DFT results

At the DFT-HSE06 level, Rh on Zr's site in monoclinic ZrO2 [P21/c] (in its lowest form at each charge) (remark: not checked against measurements) shows a relaxation volume (charge -3, Fermi level at the valence band top) of 6.1 Å³, a relaxation volume (charge -3, Fermi level at the conduction band bottom) of 7.9 Å³, a slope of the formation energy with tensile biaxial strain in the (001) plane (charge -3, Fermi level at the valence band top) of -304 meV/% and a slope of the formation energy with tensile strain under uniaxial stress along [100] (charge -3, Fermi level at the valence band top) of -132 meV/%.
According to DFT-HSE06, a P_Hf center in monoclinic hafnium oxide (most stable configuration of each charge state) (remark: not checked against measurements) has a relaxation volume (charge +1, Fermi level at the valence band top) of 3.7 Å³, a relaxation volume (charge +1, Fermi level at the conduction band bottom) of 3.8 Å³, a slope of the formation energy with tensile biaxial strain in the (001) plane (charge +1, Fermi level at the valence band top) of 31 meV/% and a slope of the formation energy with tensile strain under uniaxial stress along [100] (charge +1, Fermi level at the valence band top) of -42 meV/%.
According to DFT-r2SCAN, a Pd_Cu center in CuAl2 (copper dialuminide) [I4/mcm, No. 140] has a relaxation volume (192-site supercell) of 5.0 Å³, a distance from the defect atom to the nearest Cu atom of 2.49 Å and a Bader charge of the Pd defect atom of -3.12 e.
At the DFT-r2SCAN level, a Ca_i center in AlN (aluminum nitride) (at the energy minimum of the migration path) (remark: not checked against measurements) shows a relaxation volume (charge +2, Fermi level at the valence band top) of 19.9 Å³ and a relaxation volume (charge +2, Fermi level at the conduction band bottom) of 33.3 Å³.
At the DFT-PBEsol level, a Re_Ni center in Ni (nickel) (remark: the same calculation in RPBE missed its lab check) shows a relaxation volume of 3.8 Å³, a slope of the formation energy with tensile biaxial strain in the (111) plane of -77 meV/% and a slope of the formation energy with tensile strain under uniaxial stress along [100] of -15 meV/%.
At the DFT-r2SCAN level, off-center O on Co's site in CoSi [P213] (remark: it's magnetic in only some functionals) shows a relaxation volume (216-site supercell) of 4.0 Å³, a distance from the defect atom to the nearest Si atom of 1.71 Å, a displacement of the O defect atom from the center of its site of 1.13 Å and a Bader charge of the O defect atom of -1.66 e.
According to DFT-HSE06, a vacancy of Ga in β-Ga2O3 [C2/m] (in its lowest form at each charge) (remark: not checked against measurements) has a relaxation volume (charge -3, Fermi level at the valence band top) of 4.5 Å³, a relaxation volume (charge -3, Fermi level at the conduction band bottom) of -17.7 Å³, a slope of the formation energy with tensile biaxial strain in the (001) plane (charge -3, Fermi level at the valence band top) of 20 meV/% and a slope of the formation energy with tensile strain under uniaxial stress along [100] (charge -3, Fermi level at the valence band top) of -78 meV/%.
At the DFT-r2SCAN level, N on C's site next to a vacancy of C in rock-salt TiC [Fm-3m] (in the lowest form on its migration path) (remark: a rival form or path lies close; not checked against measurements) shows a relaxation volume of -0.8 Å³.
At the DFT-HSE06 level, a F_i center in 4H-silicon carbide (at the energy minimum of the migration path) (remark: a rival form or path lies close; not checked against measurements) shows a relaxation volume (charge -1, Fermi level at the valence band top) of 8.8 Å³ and a relaxation volume (charge -1, Fermi level at the conduction band bottom) of 8.5 Å³.
At the DFT-HSE06 level, S on N's site next to a vacancy of N in beta-Si3N4 [P63/m] (in the lowest form on its migration path) (remark: a rival form or path lies close; not checked against measurements) shows a relaxation volume (charge +2, Fermi level at the valence band top) of 9.8 Å³ and a relaxation volume (charge +2, Fermi level at the conduction band bottom) of 14.2 Å³.
According to DD-r2SCAN, Si on C's site next to a vacancy of C in C [Fd-3m] (in its lowest form at each charge) has a relaxation volume (charge -2, Fermi level at the valence band top) of 3.1 Å³, a relaxation volume (charge -2, Fermi level at the conduction band bottom) of 1.4 Å³, a slope of the formation energy with tensile biaxial strain in the (001) plane (charge -2, Fermi level at the valence band top) of -163 meV/%, a slope of the formation energy with tensile strain under uniaxial stress along [110] (charge -2, Fermi level at the valence band top, minimum over orientations) of -253 meV/% and a slope of the formation energy with tensile strain under uniaxial stress along [110] (charge -2, Fermi level at the valence band top, maximum over orientations) of 91 meV/%.
At the DFT-r2SCAN level, Pd on Ru's site next to a vacancy of Ru in hcp Ru [P63/mmc] (in the lowest form on its migration path) (remark: a rival form or path lies close; the same calculation in PBEsol missed its lab check) shows a relaxation volume of -2.9 Å³.
At the DFT-r2SCAN level, the titanium vacancy next to a vanadium-for-titanium substitution in C54 titanium disilicide (at the energy minimum of the migration path) (remark: a rival form or path lies close; not checked against measurements) shows a relaxation volume of -8.4 Å³.
At the DFT-r2SCAN level, As on Al's site in α-Al2O3 [R-3c] (in its lowest form at each charge) (remark: not checked against measurements) shows a relaxation volume (charge 0) of 9.4 Å³, a slope of the formation energy with tensile biaxial strain in the (001) plane (charge 0) of -278 meV/% and a slope of the formation energy with tensile strain under uniaxial stress along [100] (charge 0) of -98 meV/%.
At the DFT-r2SCAN level, a P_i center in Ni2Si (dinickel silicide) [Pnma, No. 62] (remark: a host atom left its site as it relaxed) shows a relaxation volume (192-site supercell) of 18.9 Å³, a distance from the defect atom to the nearest Ni atom of 2.03 Å and a Bader charge of the P defect atom of -0.53 e.
According to DFT-r2SCAN, a Cu_Hf center in HfZrO4 (HZO) [Pc, No. 7] (chemically ordered alloy, most stable configuration at every charge state) (remark: not checked against measurements) has a relaxation volume (charge -2, Fermi level at the valence band top) of 1.1 Å³ and a relaxation volume (charge -2, Fermi level at the conduction band bottom) of -3.0 Å³.
At the DFT-r2SCAN level, vanadium (V, which isn't a vacancy) on Si's site in α-quartz SiO2 [P3221] (in its lowest form at each charge) (remark: not checked against measurements) shows a relaxation volume (charge +1, Fermi level at the valence band top) of 4.4 Å³, a relaxation volume (charge +1, Fermi level at the conduction band bottom) of 19.4 Å³, a slope of the formation energy with tensile biaxial strain in the (001) plane (charge +1, Fermi level at the valence band top) of -10 meV/%, a slope of the formation energy with tensile strain under uniaxial stress along [100] (charge +1, Fermi level at the valence band top, minimum over orientations) of -9 meV/% and a slope of the formation energy with tensile strain under uniaxial stress along [100] (charge +1, Fermi level at the valence band top, maximum over orientations) of 5 meV/%.
According to r2SCAN (VASP), selenium replacing aluminum at the intrinsic stacking fault on the (111) plane in Al (aluminum) [Fm-3m, No. 225] has a relaxation volume (far from the fault) of 6.0 Å³.
At the DFT-HSE06 level, a nearest-neighbor V_O–V_O pair in Si2N2O (disilicon dinitride oxide) [Cmc21, No. 36] (most stable configuration of each charge state) (remark: not checked against measurements) shows a relaxation volume (charge -1, Fermi level at the valence band top) of -14.6 Å³ and a relaxation volume (charge -1, Fermi level at the conduction band bottom) of -23.8 Å³.
At the DFT-PBEsol level, a S_Si center in alpha-molybdenum disilicide [I4/mmm, No. 139] (remark: not checked against measurements) shows a relaxation volume of 0.5 Å³, a slope of the formation energy with tensile biaxial strain in the (001) plane of -41 meV/% and a slope of the formation energy with tensile strain under uniaxial stress along [100] of -15 meV/%.
According to DFT-r2SCAN, a nearest-neighbor H_i–H_i pair in wurtzite beryllium oxide [P63mc, No. 186] (most stable configuration of each charge state) (remark: the pair may not be bound; not checked against measurements) has a relaxation volume (charge +2, Fermi level at the valence band top) of 9.0 Å³, a relaxation volume (charge +2, Fermi level at the conduction band bottom) of 24.8 Å³, a slope of the formation energy with tensile biaxial strain in the (001) plane (charge +2, Fermi level at the valence band top) of -57 meV/%, a slope of the formation energy with tensile strain under uniaxial stress along [100] (charge +2, Fermi level at the valence band top, minimum over orientations) of -34 meV/% and a slope of the formation energy with tensile strain under uniaxial stress along [100] (charge +2, Fermi level at the valence band top, maximum over orientations) of -15 meV/%.
According to DFT-HSE06, Li on Zn's site next to N on O's site in InGaZnO4 [P2/m] (with its cations ordered, in its lowest form at each charge) (remark: the pair may not be bound; not checked against measurements) has a relaxation volume (charge -2, Fermi level at the valence band top) of -2.1 Å³, a relaxation volume (charge -2, Fermi level at the conduction band bottom) of -9.5 Å³, a slope of the formation energy with tensile biaxial strain in the (001) plane (charge -2, Fermi level at the valence band top) of -135 meV/% and a slope of the formation energy with tensile strain under uniaxial stress along [100] (charge -2, Fermi level at the valence band top) of -21 meV/%.
According to DFT-HSE06, a Na_i center in rhombohedral lanthanum aluminate (at the energy minimum of the migration path) (remark: rough, as the host's stress is far from linear; not checked against measurements) has a relaxation volume (charge +1, Fermi level at the valence band top) of 15.9 Å³ and a relaxation volume (charge +1, Fermi level at the conduction band bottom) of 14.4 Å³.
At the DFT-HSE06 level, a nearest-neighbor V_O–N_O pair in cubic yttrium oxide (most stable configuration of each charge state) (remark: not checked against measurements) shows a relaxation volume (charge 0) of 3.7 Å³.